Relaxed structures from a DFT study of Os on Al's site at the 1/2⟨110⟩ edge dislocation in Al (Fm-3m)

They can include metastable forms and reference structures, such as a clean host or a free molecule. Learned potentials proposed many of the starting structures, and made any amorphous part.

The defect in the dipole's cell (Al743Os), relaxed in PBEsol with the first 504 atoms held:
744
Lattice="44.2214 0 0 0.0733 27.8419 2.4589 0 0 9.8355" pbc="T T T"
Al 5.705 1.381 0.748
Al 17.616 1.38 0.744
Al 8.663 1.494 0.717
Al 11.652 1.538 0.703
Al 14.649 1.497 0.713
Al 29.39 0.795 0.841
Al 26.454 0.918 0.82
Al 23.516 1.069 0.798
Al 44.054 1.094 0.795
Al 2.763 1.239 0.775
Al 20.571 1.227 0.774
Al 29.549 7.71 0.784
Al 32.38 7.662 0.786
Al 35.214 7.672 0.785
Al 38.047 7.735 0.78
Al 26.724 7.805 0.781
Al 40.875 7.838 0.775
Al 23.913 7.932 0.781
Al 43.688 7.966 0.775
Al 2.254 8.104 0.787
Al 21.132 8.079 0.795
Al 18.395 8.247 0.841
Al 4.997 8.258 0.827
Al 7.69 8.405 0.917
Al 15.707 8.394 0.939
Al 10.361 8.413 1.019
Al 13.035 8.398 1.031
Al 7.086 3.719 1.524
Al 16.238 3.718 1.517
Al 10.112 3.793 1.476
Al 13.195 3.79 1.47
Al 33.798 3.027 1.644
Al 27.994 3.139 1.628
Al 30.898 3.052 1.641
Al 36.697 3.073 1.636
Al 39.597 3.172 1.621
Al 25.085 3.265 1.61
Al 42.499 3.298 1.605
Al 1.188 3.435 1.587
Al 22.164 3.411 1.589
Al 4.118 3.578 1.564
Al 19.221 3.568 1.561
Al 28.193 10.083 1.593
Al 25.406 10.202 1.598
Al 0.751 10.38 1.605
Al 22.637 10.352 1.61
Al 3.505 10.539 1.625
Al 19.889 10.521 1.634
Al 22.864 17.443 1.628
Al 20.097 17.596 1.641
Al 6.101 17.719 1.649
Al 17.312 17.719 1.646
Al 8.904 17.8 1.65
Al 11.71 17.828 1.65
Al 14.514 17.8 1.649
Al 6.241 10.697 1.658
Al 17.155 10.689 1.668
Al 8.977 10.79 1.696
Al 11.7 10.8 1.716
Al 14.421 10.78 1.704
Al 11.655 6.036 2.095
Al 8.524 6.027 2.199
Al 14.783 6.018 2.173
Al 5.454 5.922 2.335
Al 17.883 5.912 2.322
Al 32.364 5.342 2.441
Al 29.497 5.393 2.436
Al 35.23 5.352 2.439
Al 38.097 5.42 2.431
Al 26.625 5.492 2.425
Al 40.967 5.527 2.42
Al 23.745 5.62 2.411
Al 43.842 5.652 2.407
Al 2.512 5.784 2.388
Al 20.845 5.761 2.386
Al 26.855 12.482 2.41
Al 24.095 12.63 2.425
Al 2.047 12.819 2.445
Al 21.346 12.799 2.448
Al 24.37 19.717 2.442
Al 1.468 26.739 2.443
Al 22.008 26.727 2.445
Al 4.394 26.88 2.424
Al 19.069 26.879 2.423
Al 7.321 27.003 2.404
Al 16.133 27.007 2.401
Al 4.802 12.976 2.467
Al 18.598 12.964 2.473
Al 7.563 13.094 2.491
Al 10.326 13.146 2.512
Al 13.083 13.143 2.515
Al 15.841 13.085 2.497
Al 21.592 19.866 2.459
Al 4.633 19.992 2.464
Al 18.784 19.995 2.46
Al 7.463 20.091 2.46
Al 10.297 20.148 2.455
Al 13.13 20.15 2.454
Al 15.961 20.096 2.456
Al 24.955 26.569 2.469
Al 22.045 1.147 3.245
Al 1.297 1.166 3.244
Al 4.233 1.311 3.221
Al 19.095 1.305 3.219
Al 7.181 1.444 3.191
Al 16.135 1.446 3.186
Al 10.153 1.526 3.166
Al 13.155 1.528 3.164
Al 30.964 7.679 3.245
Al 33.797 7.66 3.245
Al 36.631 7.697 3.241
Al 28.135 7.753 3.241
Al 39.463 7.782 3.236
Al 25.316 7.866 3.239
Al 42.284 7.9 3.233
Al 0.865 8.034 3.237
Al 22.517 8.003 3.244
Al 25.527 14.91 3.235
Al 27.922 0.852 3.29
Al 24.986 0.992 3.268
Al 42.591 1.023 3.263
Al 3.632 8.179 3.261
Al 19.757 8.16 3.271
Al 6.349 8.34 3.325
Al 17.047 8.333 3.343
Al 22.78 15.08 3.26
Al 20.027 15.244 3.281
Al 3.373 15.255 3.282
Al 6.145 15.385 3.292
Al 17.263 15.379 3.293
Al 8.927 15.467 3.3
Al 11.709 15.494 3.305
Al 14.488 15.464 3.302
Al 23.22 22.108 3.301
Al 20.329 22.245 3.282
Al 5.983 22.359 3.272
Al 8.851 22.444 3.263
Al 14.583 22.448 3.261
Al 17.453 22.364 3.269
Al 11.717 22.477 3.258
Al 9.027 8.428 3.433
Al 11.697 8.394 3.499
Al 14.37 8.41 3.452
Al 11.652 3.796 3.923
Al 2.65 3.506 4.036
Al 20.697 3.488 4.035
Al 17.735 3.647 4
Al 5.596 3.651 4.005
Al 8.59 3.769 3.958
Al 14.726 3.768 3.95
Al 32.348 3.03 4.102
Al 35.247 3.042 4.1
Al 29.447 3.089 4.094
Al 38.147 3.118 4.088
Al 26.541 3.199 4.078
Al 41.047 3.233 4.072
Al 23.627 3.337 4.059
Al 43.952 3.366 4.055
Al 29.592 10.04 4.051
Al 26.798 10.138 4.054
Al 24.019 10.274 4.062
Al 43.587 10.305 4.057
Al 21.261 10.434 4.079
Al 2.13 10.458 4.072
Al 4.874 10.62 4.099
Al 18.521 10.609 4.109
Al 15.787 10.747 4.146
Al 7.609 10.757 4.136
Al 24.239 17.359 4.075
Al 21.483 17.522 4.095
Al 4.702 17.663 4.107
Al 18.706 17.662 4.103
Al 7.502 17.765 4.108
Al 10.307 17.821 4.109
Al 13.113 17.821 4.108
Al 15.914 17.766 4.107
Al 24.828 24.307 4.126
Al 21.895 24.46 4.102
Al 4.472 24.598 4.084
Al 18.979 24.6 4.082
Al 7.372 24.71 4.068
Al 16.072 24.715 4.065
Al 10.271 24.779 4.057
Al 13.17 24.782 4.056
Al 10.341 10.801 4.169
Al 13.059 10.794 4.173
Al 10.096 6.039 4.586
Al 13.213 6.032 4.57
Al 6.968 5.985 4.738
Al 16.353 5.978 4.715
Al 19.376 5.836 4.822
Al 3.973 5.853 4.828
Al 11.724 27.094 4.846
Al 33.797 5.339 4.899
Al 28.062 5.438 4.89
Al 30.931 5.361 4.898
Al 36.663 5.38 4.894
Al 39.532 5.47 4.885
Al 25.187 5.554 4.878
Al 42.403 5.588 4.873
Al 1.063 5.718 4.858
Al 22.299 5.689 4.859
Al 25.473 12.552 4.875
Al 22.72 12.714 4.894
Al 3.424 12.899 4.914
Al 19.973 12.884 4.919
Al 6.181 13.042 4.938
Al 17.221 13.032 4.944
Al 22.986 19.793 4.912
Al 20.191 19.933 4.919
Al 6.047 20.046 4.921
Al 17.374 20.05 4.917
Al 8.88 20.126 4.916
Al 14.546 20.129 4.914
Al 11.713 20.156 4.913
Al 26.432 26.49 4.943
Al 23.481 26.648 4.915
Al 2.931 26.811 4.892
Al 20.538 26.804 4.893
Al 5.857 26.946 4.872
Al 17.601 26.947 4.871
Al 8.787 27.05 4.854
Al 14.664 27.054 4.852
Al 8.945 13.128 4.961
Al 14.462 13.121 4.967
Al 11.705 13.151 4.976
Al 8.663 1.494 5.635
Al 11.652 1.538 5.621
Al 14.649 1.497 5.631
Al 26.454 0.919 5.738
Al 23.516 1.069 5.716
Al 44.054 1.094 5.713
Al 2.763 1.239 5.692
Al 20.571 1.227 5.692
Al 5.705 1.381 5.666
Al 17.616 1.38 5.662
Al 29.549 7.71 5.702
Al 32.38 7.662 5.704
Al 35.214 7.672 5.702
Al 38.047 7.735 5.698
Al 26.724 7.805 5.698
Al 40.875 7.838 5.693
Al 23.913 7.932 5.698
Al 43.688 7.966 5.693
Al 2.254 8.104 5.704
Al 21.132 8.079 5.712
Al 4.997 8.258 5.745
Al 24.154 14.994 5.707
Al 21.405 15.164 5.73
Al 4.758 15.325 5.746
Al 18.647 15.317 5.747
Al 21.772 22.178 5.749
Al 4.548 22.304 5.736
Al 18.89 22.308 5.734
Al 7.418 22.407 5.726
Al 16.018 22.412 5.723
Al 10.284 22.468 5.719
Al 13.15 22.47 5.718
Al 29.39 0.795 5.759
Al 18.395 8.247 5.759
Al 7.69 8.405 5.835
Al 7.536 15.433 5.756
Al 15.876 15.428 5.757
Al 10.318 15.488 5.762
Al 13.099 15.486 5.763
Al 24.678 22.036 5.776
Al 10.361 8.413 5.937
Al 13.035 8.397 5.948
Al 15.707 8.394 5.856
Al 7.086 3.719 6.442
Al 16.238 3.718 6.435
Al 10.112 3.792 6.393
Al 13.195 3.789 6.388
Al 27.994 3.139 6.546
Al 39.597 3.172 6.539
Al 25.085 3.265 6.528
Al 42.499 3.298 6.522
Al 1.188 3.435 6.505
Al 22.164 3.411 6.507
Al 4.118 3.578 6.481
Al 19.221 3.568 6.479
Al 28.193 10.083 6.511
Al 25.406 10.202 6.516
Al 0.751 10.38 6.522
Al 22.637 10.352 6.528
Al 3.505 10.539 6.543
Al 22.864 17.443 6.545
Al 20.435 24.532 6.55
Al 5.922 24.658 6.534
Al 17.525 24.662 6.532
Al 8.822 24.752 6.52
Al 11.72 24.79 6.514
Al 14.621 24.756 6.518
Al 33.798 3.027 6.561
Al 30.898 3.052 6.558
Al 36.697 3.073 6.554
Al 19.889 10.521 6.552
Al 6.241 10.697 6.576
Al 17.155 10.689 6.586
Al 8.977 10.79 6.614
Al 11.7 10.8 6.634
Al 14.421 10.78 6.622
Al 20.097 17.596 6.559
Al 6.101 17.719 6.567
Al 17.312 17.719 6.564
Al 8.904 17.8 6.567
Al 11.71 17.828 6.567
Al 14.514 17.8 6.566
Al 23.359 24.385 6.572
Al 3.02 24.534 6.551
Al 11.655 6.036 7.013
Al 8.525 6.027 7.116
Al 14.782 6.018 7.09
Al 17.883 5.912 7.24
Al 38.097 5.42 7.349
Al 26.625 5.492 7.343
Al 40.967 5.527 7.338
Al 23.745 5.62 7.328
Al 43.842 5.652 7.325
Al 2.512 5.784 7.306
Al 20.845 5.761 7.304
Al 5.454 5.922 7.253
Al 26.855 12.481 7.327
Al 24.095 12.63 7.343
Al 4.394 26.88 7.342
Al 19.069 26.879 7.341
Al 7.321 27.003 7.321
Al 16.133 27.007 7.319
Al 10.255 27.081 7.307
Al 13.195 27.084 7.307
Al 32.364 5.342 7.358
Al 29.497 5.393 7.354
Al 35.23 5.352 7.356
Al 2.047 12.819 7.362
Al 21.346 12.799 7.365
Al 4.802 12.976 7.385
Al 18.598 12.964 7.391
Al 7.563 13.094 7.408
Al 10.326 13.146 7.43
Al 13.083 13.143 7.433
Al 15.841 13.085 7.415
Al 24.37 19.717 7.36
Al 21.592 19.866 7.376
Al 4.633 19.992 7.382
Al 18.784 19.995 7.377
Al 7.463 20.091 7.377
Al 10.297 20.148 7.373
Al 13.13 20.15 7.372
Al 15.961 20.096 7.374
Al 24.955 26.569 7.387
Al 1.468 26.739 7.361
Al 22.008 26.727 7.363
Al 4.233 1.311 8.139
Al 19.095 1.305 8.136
Al 7.181 1.444 8.108
Al 16.135 1.446 8.104
Al 10.153 1.526 8.083
Al 13.154 1.528 8.081
Al 27.922 0.852 8.207
Al 24.986 0.992 8.185
Al 42.591 1.023 8.18
Al 22.045 1.147 8.163
Al 1.297 1.166 8.161
Al 30.964 7.68 8.162
Al 33.797 7.66 8.162
Al 36.631 7.697 8.159
Al 28.135 7.753 8.158
Al 39.463 7.782 8.153
Al 25.316 7.866 8.156
Al 42.284 7.9 8.15
Al 0.865 8.034 8.155
Al 22.518 8.003 8.161
Al 3.632 8.179 8.178
Al 19.757 8.159 8.188
Al 6.349 8.34 8.242
Al 25.527 14.91 8.153
Al 22.78 15.08 8.178
Al 20.027 15.244 8.198
Al 3.373 15.255 8.199
Al 6.145 15.385 8.21
Al 17.263 15.379 8.211
Al 8.927 15.467 8.218
Al 11.709 15.494 8.223
Al 14.488 15.464 8.22
Al 23.22 22.108 8.219
Al 20.329 22.245 8.2
Al 5.983 22.359 8.19
Al 8.851 22.444 8.18
Al 14.583 22.448 8.178
Al 17.453 22.364 8.187
Al 11.717 22.477 8.176
Al 17.047 8.334 8.26
Al 9.026 8.428 8.35
Al 11.697 8.394 8.416
Al 14.37 8.41 8.369
Al 11.652 3.796 8.841
Al 17.735 3.647 8.917
Al 5.597 3.651 8.922
Al 8.59 3.769 8.875
Al 14.726 3.768 8.867
Al 32.348 3.03 9.02
Al 35.247 3.042 9.017
Al 29.447 3.089 9.011
Al 38.147 3.118 9.005
Al 26.541 3.199 8.996
Al 41.047 3.233 8.989
Al 23.627 3.337 8.976
Al 43.952 3.366 8.972
Al 2.649 3.506 8.953
Al 20.697 3.488 8.953
Al 29.592 10.04 8.968
Al 26.798 10.138 8.971
Al 24.019 10.274 8.979
Al 43.587 10.305 8.975
Al 21.261 10.434 8.996
Al 2.13 10.458 8.99
Al 4.874 10.62 9.017
Al 18.522 10.609 9.026
Al 24.239 17.359 8.993
Al 21.483 17.522 9.012
Al 4.702 17.663 9.024
Al 18.706 17.662 9.021
Al 7.502 17.765 9.025
Al 10.307 17.821 9.026
Al 13.113 17.821 9.025
Al 15.914 17.766 9.024
Al 24.828 24.307 9.044
Al 21.895 24.46 9.019
Al 4.472 24.598 9.001
Al 18.979 24.6 8.999
Al 7.372 24.71 8.985
Al 16.072 24.715 8.983
Al 10.271 24.779 8.975
Al 13.17 24.782 8.974
Al 15.787 10.747 9.063
Al 7.609 10.757 9.053
Al 10.341 10.801 9.086
Al 13.059 10.794 9.09
Al 10.095 6.039 9.503
Al 13.213 6.032 9.488
Al 16.352 5.978 9.631
Al 19.376 5.836 9.739
Al 3.973 5.853 9.745
Al 6.968 5.985 9.654
Al 33.797 5.339 9.816
Al 28.062 5.438 9.807
Al 30.931 5.361 9.815
Al 36.663 5.38 9.811
Al 39.532 5.47 9.802
Al 25.187 5.554 9.795
Al 42.403 5.588 9.79
Al 1.063 5.718 9.775
Al 22.299 5.689 9.777
Al 25.473 12.552 9.792
Al 22.72 12.714 9.812
Al 3.424 12.899 9.832
Al 19.973 12.884 9.837
Al 22.986 19.793 9.829
Al 20.191 19.933 9.836
Al 6.047 20.046 9.838
Al 17.374 20.05 9.834
Al 8.88 20.126 9.833
Al 14.546 20.129 9.831
Al 11.713 20.156 9.83
Al 23.481 26.648 9.833
Al 2.931 26.811 9.81
Al 20.538 26.804 9.81
Al 5.857 26.946 9.79
Al 17.601 26.948 9.788
Al 8.787 27.05 9.771
Al 11.724 27.094 9.764
Al 14.664 27.054 9.77
Al 6.181 13.042 9.855
Al 17.221 13.032 9.861
Al 8.945 13.128 9.878
Al 14.462 13.122 9.884
Al 11.705 13.151 9.893
Al 26.432 26.49 9.86
Al 24.154 14.994 10.624
Al 21.405 15.164 10.648
Al 7.418 22.407 10.643
Al 16.018 22.412 10.64
Al 10.284 22.468 10.636
Al 13.15 22.47 10.635
Al 4.758 15.325 10.664
Al 18.647 15.317 10.664
Al 7.536 15.433 10.673
Al 15.876 15.428 10.674
Al 10.318 15.488 10.68
Al 13.099 15.486 10.681
Al 24.677 22.036 10.693
Al 21.772 22.178 10.667
Al 4.548 22.304 10.654
Al 18.89 22.308 10.651
Al 17.525 24.662 11.449
Al 8.822 24.751 11.437
Al 11.72 24.79 11.431
Al 14.621 24.756 11.435
Al 23.359 24.385 11.489
Al 3.02 24.534 11.468
Al 20.435 24.532 11.468
Al 5.922 24.658 11.452
Al 10.255 27.081 12.225
Al 13.195 27.084 12.224
Al 35.272 0.733 0.843
Al 38.197 0.823 0.823
Al 41.125 0.952 0.808
Al 32.341 0.715 0.851
Al 36.498 17.093 1.52
Al 30.993 10.008 1.592
Al 33.797 9.986 1.593
Al 36.604 10.024 1.59
Al 39.406 10.111 1.594
Al 42.196 10.238 1.595
Al 31.063 17.021 1.554
Al 33.758 16.991 1.558
Al 28.34 17.113 1.576
Al 39.278 17.117 1.606
Al 25.608 17.274 1.605
Al 41.992 17.306 1.63
Al 0.522 17.462 1.638
Al 3.303 17.6 1.647
Al 32.472 19.412 2.22
Al 35.135 19.452 2.154
Al 29.794 19.412 2.303
Al 37.77 19.368 2.318
Al 32.406 12.325 2.4
Al 35.189 12.33 2.398
Al 29.626 12.375 2.403
Al 37.967 12.399 2.403
Al 40.742 12.515 2.418
Al 43.509 12.661 2.429
Al 27.103 19.546 2.399
Al 40.45 19.576 2.421
Al 43.226 19.736 2.457
Al 1.809 19.866 2.465
Al 33.903 26.25 2.527
Al 30.877 26.315 2.533
Al 36.865 26.317 2.503
Al 27.911 26.419 2.498
Al 39.811 26.442 2.468
Al 42.761 26.596 2.457
Al 31.031 14.679 3.2
Al 33.791 14.656 3.199
Al 36.554 14.693 3.208
Al 28.275 14.768 3.216
Al 39.319 14.793 3.237
Al 30.866 0.744 3.306
Al 33.806 0.712 3.309
Al 36.734 0.768 3.295
Al 39.663 0.887 3.274
Al 42.075 14.942 3.255
Al 0.609 15.102 3.268
Al 38.565 21.804 3.347
Al 26.149 21.96 3.347
Al 41.548 21.97 3.292
Al 0.238 22.113 3.289
Al 3.113 22.241 3.281
Al 29.198 21.825 3.469
Al 35.492 21.748 3.562
Al 32.305 21.771 3.647
Al 32.427 17.007 4.009
Al 35.15 17.036 3.954
Al 29.708 17.058 4.023
Al 37.879 17.087 4.001
Al 32.395 9.99 4.051
Al 35.203 10 4.051
Al 38.005 10.064 4.051
Al 40.803 10.17 4.053
Al 26.974 17.186 4.05
Al 40.617 17.228 4.082
Al 43.361 17.385 4.094
Al 1.914 17.529 4.101
Al 39.935 24.178 4.11
Al 42.883 24.328 4.106
Al 1.572 24.466 4.098
Al 30.821 24.036 4.231
Al 33.914 23.978 4.214
Al 36.967 24.043 4.169
Al 27.8 24.15 4.161
Al 31.123 19.401 4.72
Al 33.793 19.406 4.658
Al 36.448 19.373 4.777
Al 28.446 19.464 4.817
Al 31.016 12.342 4.86
Al 33.798 12.316 4.861
Al 28.24 12.424 4.866
Al 36.579 12.36 4.863
Al 39.356 12.447 4.873
Al 42.124 12.589 4.882
Al 0.665 12.742 4.897
Al 39.119 19.51 4.889
Al 25.742 19.634 4.885
Al 41.85 19.664 4.909
Al 0.412 19.799 4.92
Al 3.22 19.93 4.924
Al 38.347 26.386 4.943
Al 41.293 26.526 4.916
Al 44.228 26.669 4.906
Al 32.397 26.26 4.995
Al 35.387 26.273 4.981
Al 29.397 26.353 4.98
Al 38.199 0.825 5.745
Al 41.129 0.955 5.729
Al 29.656 14.723 5.666
Al 32.413 14.66 5.651
Al 35.174 14.663 5.656
Al 37.942 14.729 5.682
Al 26.9 14.835 5.683
Al 40.693 14.879 5.705
Al 43.448 15.031 5.722
Al 1.988 15.181 5.733
Al 43.026 22.053 5.748
Al 1.682 22.178 5.746
Al 32.334 0.717 5.767
Al 35.27 0.733 5.764
Al 27.647 21.889 5.848
Al 40.128 21.93 5.756
Al 37.106 21.784 5.911
Al 30.78 21.78 6.04
Al 34.008 21.704 6.117
Al 36.522 17.004 6.419
Al 30.993 10.008 6.51
Al 33.799 9.992 6.511
Al 36.604 10.026 6.511
Al 39.404 10.117 6.512
Al 42.196 10.238 6.514
Al 31.09 17.032 6.476
Al 33.805 16.985 6.465
Al 28.348 17.114 6.496
Al 39.221 17.173 6.533
Al 25.61 17.272 6.523
Al 41.963 17.323 6.555
Al 0.518 17.459 6.558
Al 3.302 17.599 6.565
Al 29.298 24.077 6.649
Al 38.479 24.13 6.592
Al 26.307 24.23 6.601
Al 41.43 24.273 6.566
Al 0.124 24.402 6.562
Al 32.405 23.971 6.694
Al 35.469 23.997 6.658
Al 32.484 19.413 7.143
Al 35.141 19.269 7.224
Al 29.801 19.412 7.226
Al 32.408 12.328 7.319
Al 35.192 12.339 7.322
Al 29.629 12.38 7.321
Al 37.963 12.405 7.33
Al 40.74 12.522 7.337
Al 43.506 12.666 7.348
Al 27.106 19.546 7.314
Al 37.728 19.48 7.373
Al 40.441 19.62 7.364
Al 43.224 19.734 7.375
Al 1.808 19.865 7.383
Al 30.9 26.288 7.442
Al 36.871 26.317 7.43
Al 27.912 26.418 7.418
Al 39.827 26.459 7.393
Al 42.767 26.601 7.372
Al 33.898 26.251 7.451
Al 31.04 14.691 8.115
Al 33.792 14.655 8.116
Al 36.554 14.748 8.14
Al 28.278 14.77 8.132
Al 30.87 0.743 8.222
Al 33.808 0.71 8.223
Al 36.732 0.771 8.211
Al 39.658 0.881 8.193
Al 39.316 14.802 8.153
Al 42.068 14.956 8.169
Al 0.608 15.103 8.186
Al 38.709 21.891 8.24
Al 41.594 22.001 8.214
Al 0.243 22.113 8.208
Al 3.116 22.241 8.199
Al 26.148 21.96 8.262
Al 29.175 21.825 8.382
Al 35.643 21.597 8.475
Al 32.372 21.754 8.541
Al 32.456 17.029 8.93
Al 29.717 17.061 8.936
Al 35.156 17.056 8.945
Al 32.396 9.994 8.969
Al 35.204 10 8.97
Al 38.003 10.064 8.971
Al 40.8 10.175 8.97
Al 37.861 17.147 8.96
Al 26.978 17.187 8.967
Al 40.587 17.251 9.001
Al 43.353 17.388 9.008
Al 1.909 17.529 9.02
Al 42.887 24.336 9.027
Al 1.572 24.465 9.017
Al 33.974 23.937 9.132
Al 30.822 24.023 9.121
Al 36.968 23.97 9.081
Al 27.794 24.153 9.083
Al 39.966 24.207 9.05
Al 31.141 19.401 9.63
Al 33.848 19.455 9.62
Os 36.438 19.256 9.701
Al 28.455 19.463 9.733
Al 31.016 12.343 9.775
Al 33.801 12.321 9.779
Al 28.239 12.423 9.781
Al 36.577 12.393 9.781
Al 39.35 12.457 9.791
Al 42.126 12.585 9.797
Al 0.667 12.741 9.812
Al 25.746 19.635 9.802
Al 39.036 19.552 9.78
Al 41.83 19.671 9.823
Al 0.402 19.8 9.84
Al 3.219 19.93 9.841
Al 41.298 26.53 9.846
Al 44.229 26.669 9.827
Al 32.405 26.253 9.9
Al 35.393 26.25 9.896
Al 29.402 26.352 9.887
Al 38.335 26.367 9.865
Al 29.656 14.718 10.582
Al 32.41 14.66 10.571
Al 35.172 14.711 10.58
Al 26.901 14.835 10.601
Al 37.931 14.788 10.597
Al 40.701 14.859 10.617
Al 43.45 15.024 10.637
Al 1.988 15.181 10.652
Al 40.091 21.916 10.693
Al 43.017 22.049 10.674
Al 1.678 22.177 10.662
Al 37.059 21.637 10.786
Al 27.645 21.886 10.771
Al 30.75 21.788 10.92
Al 33.782 21.81 11.038
Al 38.441 24.079 11.509
Al 26.305 24.229 11.521
Al 41.413 24.256 11.498
Al 0.118 24.398 11.481
Al 32.318 24.04 11.613
Al 35.478 23.954 11.563
Al 29.3 24.082 11.563
